Simulation summary

Crystal  Symmetry  Case  Theory  Remark  Result
trigonal Ga₂BP₃  P3m1, #156  -  PET-OMat-S (machine-learned potential)  -  bulk modulus 94 GPa
monoclinic KNa₂TlBrCl₃  Pm, #6  (001) in-plane biaxial strain of +3%, no out-of-plane cell relaxation  r²SCAN  -  lowest optical phonon at the zone centre (negative if imaginary) 44.42 cm⁻¹
hexagonal ScZn₂Al₃  P6/mmm, #191  -  r²SCAN  -  density 4.159 g/cm³; mean distance to the nearest neighbour 2.663 Å; lattice constant a 5.356 Å; lattice constant c 4.125 Å; mean distance from the Zn site to its 6 nearest neighbours 2.578 Å
rhombohedral Mg₃Zn₄O₇  R3m, #160  (0001) in-plane biaxial strain of +1%  MACE-MPA-0 (machine-learned potential)  -  energy relative to the unstrained cell 1.828 meV/atom; mean in-plane stress, positive in tension 2.345 GPa
tetragonal Zr₃SiO₈  I4̄2m, #121  -  RPA@r²SCAN  -  formation energy -3.51 eV/atom
monoclinic ordered CdSnAs₁.₅Sb₀.₅  C2, #5  -  TASK  -  calculated band gap 0.21 eV
tetragonal RuIrGe₂  P4/mmm, #123  -  MACE-MPA-0 (machine-learned potential)  -  elastic constant C44 40.65 GPa; Poisson's ratio (Hill average) 0.414; longitudinal speed of sound in a polycrystal 4.830 km/s; transverse speed of sound in a polycrystal 1.851 km/s; elastic Debye temperature 258.0 K
monoclinic Sn₅Pb₃Si₂  Cm, #8  -  PET-MAD-S 1.6 (machine-learned potential)  without LO-TO splitting  highest zone-center phonon 317 cm-1
rhombohedral TiNb₃Ru  R3m, #160  -  PBEsol  -  bulk modulus 197 GPa
monoclinic CsAg₂Cl₂I  P2₁/m, #11  -  PBEsol  without LO-TO splitting  highest zone-center phonon 219 cm-1
rhombohedral V₂MoN₃  R32, #155  -  LDA  -  volume 8.8 Å³/atom
Ag2ZnSiO4  Pc  -1% uniaxial strain along [001]  PBEsol  -  lowest optical phonon at the zone centre (negative if imaginary) 37.87 cm⁻¹
HgCN2  P21/c  +1.2% uniaxial strain along [001]  HSE06  -  calculated band gap 3.23 eV
orthorhombic YLu₃Zr₂P₆  Amm2, #38  (010) in-plane biaxial strain of -0.75%  SOGGA  -  density of states within about 0.4 eV of the Fermi level 0.268 states/eV per atom
tetragonal AlB₄P₄Sb  I4̄, #82  -  r²SCAN  -  volume 14.4 Å³/atom
tetragonal SbSO  I4/mmm, #139  under uniaxial strain of +1% in the [110] direction  r²SCAN  without LO-TO splitting  highest zone-center phonon 522 cm-1
tetragonal LaSc₂In₃  P4/mmm, #123  -  HSE06  -  density of states within about 0.2 eV of the Fermi level 0.471 states/eV per atom
orthorhombic WRuIrCu  Pmmm, #47  -  PBEsol  -  density of states within about 0.2 eV of the Fermi level 0.561 states/eV per atom; mean Fermi velocity 3.685 10⁵ m/s; shear modulus (Hill average) 122.2 GPa; Young's modulus (Hill average) 323.5 GPa; Drude plasma energy (mean over directions) 4.173 eV; resistivity times mean free path, ρλ (mean over directions) 13.93 10⁻¹⁶ Ω m²
tetragonal ordered LiMg₀.₅Cd₀.₅Bi  P4̄m2, #115  -  LDA  -  calculated band gap 0.00 eV
rhombohedral ordered Ga₀.₄Al₀.₂In₀.₄N  R3m, #160  -  r²SCAN  -  formation energy -0.52 eV/atom
MgZrNi2  Fm-3m  -  r²SCAN  -  density of states within about 0.2 eV of the Fermi level 0.688 states/eV per atom; mean Fermi velocity 4.850 10⁵ m/s
HfTiMoZn  F-43m  -  r²SCAN  -  density of states within about 0.2 eV of the Fermi level 0.880 states/eV per atom; mean Fermi velocity 3.351 10⁵ m/s; Drude plasma energy (mean over directions) 4.332 eV; resistivity times mean free path, ρλ (mean over directions) 9.572 10⁻¹⁶ Ω m²
rhombohedral Al₇P₆Sb  R3m, #160  -  SOGGA11  doubtful: it includes the strain energy of another functional's geometry  formation energy -0.66 eV/atom
tetragonal NaAcPb₂S₄  I4/mmm, #139  -  r²SCAN  -  hole mass (harmonic mean over directions) 0.170 m_e
monoclinic RbBiO₂  C2/c, #15  -  PBEsol  without LO-TO splitting  highest zone-center phonon 532 cm-1
triclinic TiTeSe₂S₂  P1̄, #2  -  LDA  -  volume 22.2 Å³/atom
tetragonal Sn₄Te₅  I4/m, #87  -  HSE06  -  formation energy -0.19 eV/atom
tetragonal BaCdBiF  P4/nmm, #129  fixed BaMgBiF cell  PBEsol0  -  calculated band gap 1.51 eV
orthorhombic Cd₂InPN₄  Pmn2₁, #31  -  WC  doubtful: it includes the strain energy of another functional's geometry  formation energy -0.28 eV/atom
rhombohedral ordered In₀.₂₅Ga₀.₇₅P  R3m, #160  fixed InGa₃As₄ cell  HISS  -  calculated band gap 1.59 eV
Cr2Te3Se  P21  -  PBEsol  -  volume 21.6 Å³/atom
tetragonal Ba₂AlTaO₆  P4/mmm, #123  -  LDA  -  calculated smallest direct gap 1.227 eV